DFT results

HfZr₃Ag₂ in P4mm
functional: PBEsol
remark: without LO-TO splitting
highest phonon wavenumber at q = 0 (without LO–TO splitting): 203 cm^-1

PdNiGeSi in Pmc2₁
functional: PBEsol
mean density of states in a window of roughly ±0.2 eV centred on EF: 0.279 states/eV per atom
Hill shear modulus: 66.54 GPa
Young's modulus (Voigt–Reuss–Hill average): 175.4 GPa
Poisson's ratio (Voigt–Reuss–Hill average): 0.318
longitudinal wave velocity of the polycrystalline aggregate: 5.595 km/s
polycrystalline transverse sound velocity: 2.888 km/s

SnPtS₃Se in Cm, +3% uniaxial strain along [001], other dimensions held
functional: r2SCAN+D3(BJ)
remark: without LO-TO splitting
highest phonon wavenumber at q = 0 (without LO–TO splitting): 326 cm^-1

PtAgZn₆ in P6̄m2
functional: PET-OMAD-S (machine-learned potential)
volume per atom: 14.0 Å³ per atom

TaTiZn₄ in Pmmm
functional: SevenNet-l3i5 (machine-learned potential)
bulk elastic modulus: 138 GPa

Hf2Nb2CN3 in Pmm2
functional: LAK
mean density of states in a window of roughly ±0.2 eV centred on EF: 0.312 states/eV per atom

CuAgMnSnSe4 in I-4
functional: HSE06
max. atomic spin moment ms: 4.528 μ_B

Zr₄Si₃Ge₅ in Cm
functional: vdW-DF-cx
remark: doubtful: it includes the strain energy of another functional's geometry
enthalpy of mixing ΔH_mix from the Cmcm end members ZrSi₂ and ZrGe₂: 18.74 meV atom⁻¹